First-principles data

## α-cristobalite SiO₂(101) surface with 4.9 single silanol groups per nm², band of the Mo-O stretch of OH bonded to Mo (mixed with the torsion of OH bonded to Mo; 2 modes per cell) at the reacting site after the step O-MoOCl3* + H2O → O-MoOCl2(OH)* + HCl (earlier: MoOCl4 binds at O-H and loses Cl as HCl), cell area 1.6 nm²
DFT (PBEsol) results
remark: such values missed their lab check in r2SCAN+rVV10; the product may have lower forms; less sure, as it couples to atoms that were held
harmonic wavenumber (intensity-weighted mean): 784 cm-1

## monoclinic Ga₂O₃, F-Li pair (F(O)–Li(Ga)), charge 0, spin 1/2, on the Ga site with 4 O at a mean 1.84 Å and the O site with 3 Ga at a mean 1.91 Å, about C1 symmetry, nucleus: Ga with 4 O at 1.83 to 1.86 Å, 3.33 Å from the atom with the most spin
PBEsol on HSE06 geometries results
quadrupole coupling eQVzz/h of ⁶⁹Ga: 15.7 MHz
net spin on the atom (in its Voronoi cell): -0.001 electrons

## zinc-blende AsGa, Ga-Ga pair (Ga(As)–Ga(As)), charge +1, spin 1/2, about Cs symmetry, nucleus: Ga with 4 Ga at 2.56 to 2.91 Å, part of the defect and with the most spin
r2SCAN on HSE06 geometries results
remark: the ground state is unsure; the isotropic part lacks core polarization; in a test radical the isotropic part was over 25% off the all-electron value
isotropic ⁶⁹Ga hyperfine coupling a: -189 MHz
axial ⁶⁹Ga hyperfine coupling b (A∥ = a + 2b): 78.1 MHz

## Zr-O bond-breaking reaction in wet etching of Zr silicate by aqueous HCl (cluster model Zr(OSiH₃)₂(OH)-OSiH₃), 3 extra explicit H2O, [preassociated etchant] = 1 M, via initial coordination of the entering group to the metal
ωB97M-V/C-PCM//B3LYP-D4 results
remark: this method missed its lab check; B3LYP-D4 and ωB97M-V disagree, so the saddle may be misplaced; the metal has fewer neighbors than in many solids, so may react far more easily than its film; the metal may hold too few waters; ωB97M-V's barriers on metals are below measured ones; forms with a further bridge, which can be much lower, were left out
Gibbs energy barrier at 25 °C (largest rise from the reactants or any minimum reached first): 62.9 kJ/mol
log10 of the Eyring rate per bond in s⁻¹ (25 °C, 1 mol/L of preassociated etchant): 1.8

## HfSiO₄ in the amorphous state, reaction Si-O + NH3 → Si-NH2 + H-O of one molecule with one Si-O bond, for one representative 1.62 Å Si–O bond, attacked Si coordinated by 4 O, leaving O by 2 Si, Si–O–Si angle 138°
r2SCAN+rVV10 results
remark: a learned potential made the glass
calculated gap of the cell at Γ (before the molecule comes): 4.64 eV
calculated gap of the cell at Γ (with the molecule beside it, before it reacts): 4.65 eV
calculated gap of the cell at Γ (at the transition state): 4.05 eV
calculated gap of the cell at Γ (in the product): 4.90 eV

## the gas-phase protolysis AlH(CH3)(NH2) + NH3 → AlH(NH2)2 + CH4
ωB97M-V//ωB97X-D3(BJ) results
reaction enthalpy at 298 K: -90.3 kJ/mol
Gibbs energy of reaction at 100 °C and 1 bar: -83.5 kJ/mol
Gibbs energy of reaction at 200 °C and 1 bar: -82.1 kJ/mol
Gibbs energy of reaction at 300 °C and 1 bar: -80.7 kJ/mol
Gibbs energy of reaction at 400 °C and 1 bar: -79.3 kJ/mol

## amorphous InGaZnO_x (In/Ga/Zn molar ratio 5/1/3), 11 O atoms (those within 4 Å of the defect) at an O vacancy (charge +2; the missing O was bonded to 1 In and 3 Zn; nearest metals Zn at 2.2 Å, In at 2.2 Å, Zn at 2.3 Å, Zn at 2.3 Å and In at 2.8 Å)
DFT (r2SCAN) results
remark: not checked against measurements; a learned potential made the glass; without the cell's charged background, about 0.2 eV higher per unit of positive charge
mean initial-state O 1s binding-energy shift (relative to the same atoms without the defect): 0.31 eV

## cubic Rh (Fm3̄m, no. 225), compressed along the [110] axis, cell otherwise free to relax
DFT (r2SCAN) results
remark: past the first instability in r2SCAN
true compressive stress (at 19% compressive strain): 115.1 GPa
true compressive stress (at 20% compressive strain): 122.8 GPa
true compressive stress (at 22% compressive strain): 150.4 GPa

## layered hexagonal (held flat) ZnO with Ti on 4.17% of the cation sites and compensating vacancies on 4.17% of the cation sites, stress-free, one quasi-random Zn44Ti2O48 cell
r2SCAN+rVV10 results
remark: not checked against measurements
lattice constant a: 3.411 Å
lattice constant c: 4.441 Å

## Cu segregated at the Σ5 (310)[001] symmetric tilt grain boundary in bcc Ta, solute coverage of one atom per 1.04 nm²
DFT (r2SCAN) results
remark: this method missed its lab check
segregation energy from a substitutional site in bulk Ta (negative if bound) (most stable site): -0.81 eV

## α-Al2O3 (R-3c), S on O's site, charge +4, S relaxed off the site, like an interstitial beside a vacancy, no free-carrier scattering, 1e20 defects/cm³
PBEsol (partly with r2SCAN force constants) + T-matrix and Boltzmann transport results
remark: the same calculation in r2SCAN missed its lab check on dopants that give free carriers; the defect's scattering is probably a little low
mean phonon-defect scattering rate (2 THz): 4.9 ns⁻¹
mean phonon-defect scattering rate (3 THz): 37 ns⁻¹
mean phonon-defect scattering rate (4 THz): 140 ns⁻¹
mean phonon-defect scattering rate (6 THz): 320 ns⁻¹
mean phonon-defect scattering rate (8 THz): 300 ns⁻¹
mean phonon-defect scattering rate (12 THz): 290 ns⁻¹

## amorphous Ga-Zn mixed oxide with a molar Ga-to-Zn ratio of 5:1, Ga atom (bonded to 4 O at 1.80 to 1.88 Å), pristine, quenched model 5
DFT (r2SCAN) results
remark: such values missed their lab check; a learned potential made the glass
quadrupole coupling C_Q of ⁷¹Ga: 26.1 MHz
field-gradient asymmetry η: 0.40

## 4H-CSi, Ti-N pair (Ti(Si)–Nᵢ), 4H polytype, charge +2, Cs symmetry, local vibrational mode: the only one, mainly a stretch of C-N
HSE06 at r2SCAN's lattice results
harmonic wavenumber: 1629 cm-1

## amorphous InGaZnO_x (In/Ga/Zn molar ratio 3/1/2), O atom (of a hydroxyl; neighbours Zn at 2.11 Å (which has 4 O), In at 2.17 Å (5 O), In at 2.34 Å (6 O); H at 0.980 Å; 0.98 Å from the defect) at interstitial H (charge +1; as a hydroxyl; nearest metals Zn at 2.4 Å, In at 2.5 Å, Zn at 2.7 Å, In at 2.8 Å and Ga at 2.8 Å)
LAK ΔSCF on r2SCAN geometries results
remark: a learned potential made the glass; without the cell's charged background, about 0.2 eV higher per unit of positive charge
core-level O 1s binding-energy shift (relative to its element's mean in the defect-free film): 2.17 eV

## polar orthorhombic (Pca21) ZrO2 with Al on 12.5% of the cation sites and compensating vacancies on 3.12% of the O sites, (111) film at +2% biaxial strain, one quasi-random Zr28Al4O62 cell, uniform polarization reversal with oxygen crossing the cation planes, through Pbcm
DFT (PBEsol) results
remark: the same calculation in r2SCAN+rVV10 missed its lab check; the polar phase is strongly distorted; real films switch at far lower fields
intrinsic coercive field from the path's steepest slope (forward): 16.8 MV/cm
intrinsic coercive field from the path's steepest slope (backward): 11.4 MV/cm

## NH₃* → NH₂* + H* on Mo(110) precovered with 6.2 I/nm², surface cell area 1.12 nm²
r2SCAN+rVV10//rev-vdW-DF2 results
remark: the same calculation in rev-vdW-DF2 missed its lab check on clean surfaces' barriers; any barrier to entering the layer is left out
energy of the transition state relative to the gas-phase reactant: 0.09 eV

## ZnInGaO4 (R3m), La on Ga's site, in the growth that favours it most, with chemical potentials relative to the elements of -7.9 eV for La and -3.76 eV for Ga
r2SCAN with HSE06 band edges results
remark: not converged with the cell's size; not checked against measurements
formation energy with Fermi level at valence band top (charge +2): 2.04 eV

## cubic BeCu (Pm3̄m, no. 221), shear plane (110), shear direction [001], remaining stresses zero
DFT (PBEsol) results
remark: not checked against measurements; in r2SCAN an instability sets in before the peak
engineering shear strain at the peak stress: 24.5 %

## gaseous GeMe(NH2)2, name: diamido(methyl)germanium
G0W0@ωB97X-D3(BJ)//ωB97X-D3(BJ) results
remark: not checked against measurements
binding energy of occupied level 7 (counted from the highest, with levels of like energy grouped): 11.8 eV
binding energy of occupied level 8 (counted from the highest, with levels of like energy grouped): 13.0 eV
binding energy of occupied level 9 (counted from the highest, with levels of like energy grouped): 14.3 eV
binding energy of occupied level 10 (counted from the highest, with levels of like energy grouped): 16.1 eV
binding energy of occupied level 11 (counted from the highest, with levels of like energy grouped): 16.4 eV
binding energy of occupied level 12 (counted from the highest, with levels of like energy grouped): 16.9 eV

## gaseous Co(CF3)(CO)4⁺, doublet, cation of: tetracarbonyl(trifluoromethyl)cobalt
ωB97X-D3(BJ) results
zero-point energy: 1.269 eV

## Al3Sc (Pm-3m), free-standing 1.3 nm thick (110) film, 9 atomic layers, both faces Al-terminated, with 4.2 H atoms/nm² adsorbed in an ordered layer on the top face, 300 K, current along [001]
RPBE on rescaled r2SCAN geometries results
remark: not checked against measurements
ballistic conductance per width (Fermi level shifted by -0.2 eV): 9.14 G₀/nm
ballistic conductance per width (Fermi level shifted by -0.1 eV): 10.0 G₀/nm
ballistic conductance per width (Fermi level shifted by +0.1 eV): 8.92 G₀/nm
ballistic conductance per width (Fermi level shifted by +0.2 eV): 8.63 G₀/nm

## aqueous cleavage of the Si-Ge bond of SiH2-Ge on an edge of a ten-atom cage cut from silicon and capped with H, as on a (100) face, with Si elsewhere (a cluster model of SiGe) by water, +3 explicit H2O, pure H2O, direct, no adduct
ωB97M-V/SMD//B3LYP-D4 results
remark: this method missed its lab check; ωB97M-V's barriers for Ge and SiGe are far above those from measured etch rates
Gibbs energy barrier at 25 °C (largest rise from the reactants or any minimum reached first): 97.5 kJ/mol
log10 of the Eyring rate per bond in s⁻¹ (25 °C, in pure water): -4.3

## monoclinic HfO₂ (P2₁/c, no. 14), Ca-S pair (Ca(Hf)–S(O)), charge state +2, at the O site coordinated by 3 Hf at 2.04–2.14 Å
DFT (r2SCAN) results
Bader charge of O (one atom 1.4 Å from the defect's centre): -1.28 e
Bader charge of O (one atom 1.6 Å from the defect's centre): -1.25 e
Bader charge of Hf (one atom 2.7 Å from the defect's centre): 2.58 e
Bader charge of O (one atom 2.8 Å from the defect's centre): -1.35 e
Bader charge of O (one atom 3.0 Å from the defect's centre): -1.34 e
Bader charge of O (one atom 3.1 Å from the defect's centre): -1.35 e

## outward diffusion of B at the Ru(10-10) surface, 1.4 B atoms/nm², from its most stable site up to 2.15 Å deep to that on the surface
rev-vdW-DF2 + harmonic transition-state theory results
remark: not checked against measurements; a host atom moved far off its site
log10 of the rate constant in s⁻¹ (200 °C): 4.5
log10 of the rate constant in s⁻¹ (300 °C): 6.0
log10 of the rate constant in s⁻¹ (400 °C): 7.0

## the reaction NO* → N* + O* on Al/Cu-terminated η2-CuAl(001) (axes b < c < a)
r2SCAN+rVV10//rev-vdW-DF2 results
remark: the same calculation in rev-vdW-DF2 missed its lab check
activation barrier from the adsorbed reactant: 0.20 eV

## c-BN, C-vacancy pair (C(B)–V(B)), charge +1, spin 3/2, about Cs symmetry, nucleus: C with 4 N at 1.45 to 1.52 Å, part of the defect, 4.08 Å from the atom with the most spin
r2SCAN on HSE06 geometries results
remark: in a test radical the isotropic part was over 25% off the all-electron value
isotropic ¹³C hyperfine coupling a: -5.69 MHz
axial ¹³C hyperfine coupling b (A∥ = a + 2b): 0.61 MHz

## amorphous In-Ga-Zn oxide (In:Ga:Zn = 3:1:1), O atom (bonded to 2 In and 1 Ga; 3.50 Å from the defect) at interstitial H (charge -1; as a hydroxyl; nearest metals Ga at 2.4 Å, Ga at 2.4 Å, In at 3.0 Å, In at 3.0 Å and Zn at 3.3 Å)
HSE06 on r2SCAN geometries results
remark: such values missed their lab check; a learned potential made the glass; metals trap two of the electrons, and in HSE06 such forms are almost never as stable as charge +1; includes a lasting rearrangement of the glass
quadrupole coupling C_Q of ¹⁷O: 5.74 MHz

## reaction Ti(CH3)2Cp2* → Ti(cyclo[CCHCHCHCH])(CH3)2(Cp)* + H* on Si/Ti-terminated C54-TiSi2(131) (axes a < b < c)
rev-vdW-DF2 results
C-H distance in the transition state (breaking bond): 1.62 Å
magnitude of the transition state's imaginary frequency (rigid slab): 835 cm-1
net Bader charge on the adsorbate in the transition state: -0.66 e
zero-point correction to the forward barrier: -0.18 eV

## cubic Mo₃Si (Pm3̄n, no. 223), O atoms dispersed at random in the lattice interstices, concentration of 3.1 per 100 host sites
DFT (PBEsol) results
remark: the interstitials may not be on their most stable site
density of states at the Fermi level: 0.48 states/(eV atom)

## amorphous In2O3, O atom (bonded to 4 In; 2.75 Å from the defect) at an O vacancy holding one H (charge +1; as H on metal; the missing O was bonded to 4 In; nearest metals In at 2.1 Å, In at 2.1 Å, In at 2.4 Å, In at 2.5 Å and In at 3.5 Å)
DFT (r2SCAN) results
remark: such values missed their lab check; a learned potential made the glass
quadrupole coupling C_Q of ¹⁷O: -2.03 MHz
field-gradient asymmetry η: 0.84

## TiN/Al₀.₆₇Sc₀.₃₃N/TiN stack in short circuit ((0001)-oriented wurtzite film, Ti-terminated (111) electrodes), 8 cation planes thick, ordered alloy with zigzag chains of the rarer cation, rock-salt TiN strained to fit the film, abrupt single-domain model, with Mo in place of the metal of the electrode's first plane at its top interface
PBEsol on r2SCAN+rVV10 geometries results
remark: not checked against measurements; the electrode is strained by up to 5.6%; an electrode reconstructed
difference between the polarities in the two interfaces' mean electron barrier (polarized up minus down): -0.09 eV
energy difference between the polarities (polarized up minus down): -0.53 J/m²

## hexagonal La₂O₃ (P3̄m1, no. 164), Cr-for-La substitution (Cr(La)), M_tot = 2 μ_B at q = +1, M_tot = 3 μ_B at q = 0
r2SCAN + one-dimensional multiphonon theory with HSE06 coupling results
remark: from an extrapolated curve; other routes probably dominate; such values missed their lab check badly, and real capture can be far faster
direct multiphonon capture cross-section at 300 K (electron capture at charge +1): 1.1e-14 cm²